Calculated properties

With harmonic transition-state theory on rev-vdW-DF2, we obtain for the reaction CH3OH* → CH3* + OH* on Rh(111) precovered with 2.5 Me-amd per nm² (1.57 nm² cell, Me-amd: N,N'-dimethylacetamidinate) (remark: this method missed its lab check on clean surfaces' barriers; the barrier may be too high, as the path starts above the reactants' lowest state) a log10 of the forward rate constant in s⁻¹ (200 °C) of -7.2, a log10 of the forward rate constant in s⁻¹ (300 °C) of -3.8, a log10 of the forward rate constant in s⁻¹ (400 °C) of -1.3, a log10 of the backward rate constant in s⁻¹ (300 °C, per site at unit coverages) of -4.4 and a log10 of the reaction probability per collision from the gas (300 °C, if the layer doesn't block it) of -13.0.
With r²SCAN, we obtain for one Cl atom captured by the O monovacancy in IrO₂ (P4₂/mnm, tetragonal) (Cl next to 3 Ir and 5 O, including the vacancy's formation, Cl taken from HCl with release of H2, removed O referred to the pure element) (remark: not checked against measurements) a solution energy (without zero-point energy) of 4.04 eV and a solution energy (with zero-point energy) of 4.07 eV.
Calculations on CHCHC adsorbed on Ru/Si-terminated CsCl-type RuSi(110) precovered with 14.4 Si per nm² (0.97 nm² cell) with r2SCAN+rVV10//rev-vdW-DF2 (remark: the same calculation in rev-vdW-DF2 missed its lab check on clean surfaces) yield a formation energy (against CH4(g) and H2(g)) of 3.90 eV and a change in adsorption energy from the clean surface (positive if weaker) of -0.37 eV.
Calculations on the complex formed by aluminum at the gallium position and a gallium vacancy (AlGa–VGa) in hexagonal GaN (charge -1, C1 symmetry, local vibrational mode: the highest of 5, mainly a stretch of N-Al) with r²SCAN yield a share of the mode's kinetic energy (on an N 1.81 Å from the defect's Al) of 0.74 and a share of the mode's kinetic energy (on the defect's Al) of 0.18.
Calculations on one additional He atom incorporated in an amorphous Ru₅₀Ta₅₀ matrix (in one cell, at the most stable site, with nearby atoms Ta 1.89, Ta 2.22, Ru 2.37 Å away) with r²SCAN (remark: a learned potential made the glass) yield a Bader charge of He of -0.13 e, a rough partial volume of He of 6.8 Å³ and a largest displacement of a host atom (one of Ta) of 0.44 Å.
Calculations on an In atom (bonded to 6 O; 3.94 Å from the defect) at interstitial H (charge -1; as a hydroxyl; nearest metals Ga at 2.4 Å, Ga at 2.4 Å, In at 3.0 Å, In at 3.0 Å and Zn at 3.3 Å) in amorphous In-Ga-Zn oxide (In:Ga:Zn = 3:1:1) with LAK on r2SCAN geometries (remark: such values missed their lab check, which had only other elements; a learned potential made the glass; metals trap two of the electrons, and in HSE06 such forms are almost never as stable as charge +1; includes a lasting rearrangement of the glass) yield a quadrupole coupling C_Q of ¹¹⁵In of 199 MHz.
With DD-r2SCAN, we obtain for technetium at the aluminum position (TcAl) in sapphire (Al₂O₃) (net spin 3 μB at charge +1 and 2 μB at charge 0) a transition level above valence band (+1/0) of 4.99 eV and a transition level below conduction band (+1/0) of 5.15 eV.
Calculations on the complex formed by silicon at the gallium position and hydrogen at an interstitial site (Si_Ga–Hᵢ) in ZB GaAs (charge +1, spin 1/2, about C3v symmetry, nucleus: Ga with 4 As at 2.44 to 2.46 Å, 6.8 Å from the atom with the most spin, mean of 3 alike) with HSE06 (remark: this charge is never the stable one; the isotropic part lacks core polarization) yield a principal ⁶⁹Ga hyperfine value (smallest in size) of 24.7 MHz, a principal ⁶⁹Ga hyperfine value (middle in size) of 25.3 MHz and a principal ⁶⁹Ga hyperfine value (largest in size) of 30.0 MHz.
With r2SCAN+rVV10, we obtain for isolated Re atom on substrate-free 1H-WSe₂ single layer with two side-by-side through-thickness Se divacancies (where it lands, in a periodic sheet of 77 atoms) a highest filled level relative to the vacuum (on the atom's side) of -4.76 eV and a lowest empty level relative to the vacuum (on the atom's side) of -4.36 eV.
Calculations on (0001)-oriented wurtzite-type ZnO between Ti(0001) electrodes at zero bias (8 cation planes thick, hcp Ti strained to fit the film, single domain, planes counted from the interface that the polarization points away from) with r2SCAN+rVV10 (remark: not checked against measurements; an electrode reconstructed; an interface reacted) yield a density of states at the Fermi level in cation plane 7 of 0.065 per eV per cation and a density of states at the Fermi level in cation plane 8 of 0.13 per eV per cation.
Calculations on a free-standing (-111) film of 6 cation layers cut from monoclinic (P21/c) Hf0.5Zr0.5O2 (Hf and Zr in alternate planes, bare, doped with 2 Ga for Hf and 1 O vacancy per 44 Å² cell, dopants in the outermost cation layer) with r2SCAN+rVV10 (remark: not checked against measurements; the k-mesh can miss a band edge) yield an ionisation energy (face near the dopants) of 6.99 eV, an ionisation energy (far face) of 6.84 eV, an electron affinity (face near the dopants) of 3.09 eV, an electron affinity (far face) of 2.93 eV and a calculated band gap (counting any surface states) of 3.90 eV.
With r2SCAN+rVV10, we obtain for the etch step (*O)3Si(OH) + HF(g) → (*O)2SiF(OH) + *OH (HF breaking the Si-O back bond, with a neighbouring group of the surface as the proton's relay) on α-quartz SiO₂(101̄0) with 7.6 vicinal silanols per nm² (1.31 nm² cell) (remark: this method missed its lab check on barriers) an activation barrier (from the adsorbed state) of 2.08 eV, a transition-state energy (relative to the separated reactants) of 1.40 eV and a reverse barrier of 1.60 eV.